DFT results

Task: estimate the r2SCAN result for an O atom (bonded to 3 Ga; 3.39 Å from the defect) at an O vacancy holding one H (charge -1; as H on metal; the missing O was bonded to 3 Ga; nearest metals Ga at 1.4 Å, Ga at 1.7 Å, Ga at 2.1 Å, Ga at 3.1 Å and Ga at 3.5 Å) in amorphous form of Ga$_2$O$_3$ (remark: such values missed their lab check; a learned potential made the glass; metals trap two of the electrons).
Answer: quadrupole coupling C_Q of ¹⁷O 3.86 MHz and field-gradient asymmetry η 0.57

Task: estimate the r2SCAN result for an O atom (bonded to 3 Ga; 2.89 Å from the defect) at an O vacancy holding one H (charge -1; as H on metal; the missing O was bonded to 3 Ga; nearest metals Ga at 1.6 Å, In at 2.2 Å, Ga at 2.3 Å, Ga at 2.9 Å and Ga at 3.4 Å) in amorphous In-Ga oxide (In:Ga = 1:2) (remark: such values missed their lab check; a learned potential made the glass; metals trap two of the electrons, and in HSE06 such forms are almost never as stable as charge +1).
Answer: quadrupole coupling C_Q of ¹⁷O 5.25 MHz and field-gradient asymmetry η 0.74

Q: What does LAK on r2SCAN geometries give for an O atom (bonded to 3 In and 1 Zn; 3.27 Å from the defect) at an O vacancy (charge 0; the missing O was bonded to 2 In and 2 Zn; nearest metals Zn at 1.4 Å, In at 1.8 Å, Zn at 1.9 Å, In at 2.5 Å and In at 3.5 Å) in amorphous oxide with a metal composition of In:Ga:Zn = 2:1:3 (remark: such values missed their lab check; a learned potential made the glass)?
A: The quadrupole coupling C_Q of ¹⁷O is 1.23 MHz.

Q: What does HSE06 on r2SCAN geometries give for an O atom (bonded to 3 Ga at 1.87 to 1.88 Å) in amorphous In-Ga oxide (In:Ga = 1:5) (defect-free, quenched sample 3) (remark: such values missed their lab check; a learned potential made the glass)?
A: The quadrupole coupling C_Q of ¹⁷O is 6.30 MHz.

Q: What does r2SCAN give for an O atom (bonded to 1 In and 3 Zn; 2.88 Å from the defect) at an O vacancy (charge +2; the missing O was bonded to 1 Ga and 3 Zn; nearest metals Ga at 2.0 Å, Zn at 2.1 Å, Zn at 2.7 Å, Zn at 2.8 Å and Ga at 3.4 Å) in amorphous In-Ga-Zn oxide (In:Ga:Zn = 1:3:6) (remark: such values missed their lab check; a learned potential made the glass)?
A: The quadrupole coupling C_Q of ¹⁷O is -1.23 MHz and the field-gradient asymmetry η is 0.73.

Q: What does HSE06 on r2SCAN geometries give for an O atom (bonded to 2 Ga and 1 Zn; 3.62 Å from the defect) at an O vacancy (charge +2; the missing O was bonded to 2 Ga and 2 Zn; nearest metals Ga at 1.8 Å, Ga at 2.0 Å, Zn at 2.1 Å, Zn at 2.6 Å and Zn at 3.4 Å) in gallium zinc oxide (amorphous, 1 Ga per 1 Zn) (remark: such values missed their lab check; a learned potential made the glass)?
A: The quadrupole coupling C_Q of ¹⁷O is 5.83 MHz.

Q: What does r2SCAN give for an O atom (bonded to 2 In and 2 Zn at 1.96 to 2.24 Å) in amorphous In-Zn oxide (In:Zn = 1:2) (defect-free, quenched sample 4) (remark: such values missed their lab check; a learned potential made the glass)?
A: The quadrupole coupling C_Q of ¹⁷O is -1.67 MHz and the field-gradient asymmetry η is 0.70.

Q: What does r2SCAN give for an O atom (bonded to 3 In and 1 Zn at 2.01 to 2.24 Å) in indium zinc oxide (amorphous, 5 In per 1 Zn) (defect-free, melt-quenched sample 5) (remark: such values missed their lab check; a learned potential made the glass)?
A: The quadrupole coupling C_Q of ¹⁷O is 3.03 MHz and the field-gradient asymmetry η is 0.58.

Q: What does LAK on r2SCAN geometries give for an O atom (bonded to 4 Zn; 3.14 Å from the defect) at an O vacancy (charge 0; the missing O was bonded to 1 Ga and 2 Zn; nearest metals Zn at 1.6 Å, Zn at 1.6 Å, Ga at 2.4 Å, Zn at 2.7 Å and Zn at 2.8 Å) in gallium zinc oxide (amorphous, 1 Ga per 5 Zn) (remark: such values missed their lab check; a learned potential made the glass)?
A: The quadrupole coupling C_Q of ¹⁷O is -2.36 MHz.

Task: estimate the HSE06 on r2SCAN geometries result for an O atom (bonded to 2 In and 1 Ga at 1.84 to 2.10 Å) in amorphous In-Ga-Zn oxide (In:Ga:Zn = 2:3:1) (defect-free, quenched sample 6) (remark: such values missed their lab check; a learned potential made the glass).
Answer: quadrupole coupling C_Q of ¹⁷O 5.49 MHz

Q: What does r2SCAN give for an O atom (bonded to 1 In and 2 Ga at 1.86 to 2.19 Å) in indium gallium oxide (amorphous, 1 In per 1 Ga) (defect-free, melt-quenched sample 7) (remark: such values missed their lab check; a learned potential made the glass)?
A: The quadrupole coupling C_Q of ¹⁷O is 6.36 MHz and the field-gradient asymmetry η is 0.40.

Task: estimate the r2SCAN result for an O atom (bonded to 3 In; 3.27 Å from the defect) (the lower in coupling of 2 such) at interstitial H (charge -1; as a hydroxyl; nearest metals In at 2.7 Å, In at 2.8 Å, In at 2.9 Å, In at 3.2 Å and In at 3.7 Å) in amorphous form of In$_2$O$_3$ (remark: such values missed their lab check; a learned potential made the glass; metals trap two of the electrons, and in HSE06 such forms are almost never as stable as charge +1).
Answer: quadrupole coupling C_Q of ¹⁷O 6.20 MHz and field-gradient asymmetry η 0.17